Calculated properties

Task: estimate the r2SCAN on r2SCAN+rVV10 geometries result for a C atom (bonded to 3 H and C; one of 2 alike) of intact adsorbed ZnEt2 on bare α-Al2O3(0001) (coverage 0.73 per nm²) (remark: at best metastable, as a reacted form is lower).
Answer: Bader charge of C (ground state) 0.05 e, Bader charge of C (with the core hole, counting its charge) -1.09 e and adsorbate's gain of Bader electrons with the core hole (which overstates the charge transfer) 0.12

Q: What does r2SCAN on r2SCAN+rVV10 geometries give for a C atom (bonded to 3 H and S) of intact adsorbed MeSO3H on bare Ru(0001) slab (adsorbate coverage of 0.99 per nm²) (remark: at best metastable, as a reacted form is lower; the hole is probably overscreened in this small cell; a charge-transfer final state, so the main line may lie higher)?
A: The Bader charge of C (with the core hole, counting its charge) is -1.20 e and the adsorbate's gain of Bader electrons with the core hole (which overstates the charge transfer) is 0.58.

Task: estimate the r2SCAN on r2SCAN+rVV10 geometries result for a C atom (in C8H11O2Si; bonded to H and 2 C; one of 5 alike) of the adsorbed product of the step Si-H* + SiPh(OMe)3 → Si-SiPh(OMe)2* + MeOH on Si(100)-(2×1), with one H on each dimer atom (coverage 0.85 per nm²) (remark: the product may have lower forms).
Answer: Bader charge of C (ground state) 0.00 e and range of the initial-state C 1s shifts over the like atoms (highest less lowest) 0.06 eV

Q: What does r2SCAN on r2SCAN+rVV10 geometries give for a C atom (in CH5GaN; bonded to 3 H and Ga) of the adsorbed product of the step N-GaMe2* + NH3 → N-GaMe(NH2)* + CH4 (earlier: GaMe3 binds at N-H and loses Me as CH4) on β-Si3N4(0001) with 6.0 NH2 and 6.0 NH per nm² (coverage 0.67 per nm²) (remark: the product may have lower forms)?
A: The Bader charge of C (ground state) is -0.37 e, the Bader charge of C (with the core hole, counting its charge) is -1.21 e and the adsorbate's gain of Bader electrons with the core hole (which overstates the charge transfer) is 0.20.